According to r²SCAN, NaAlSSe (R3m) has a cell volume per atom of 19.3 Å³/atom.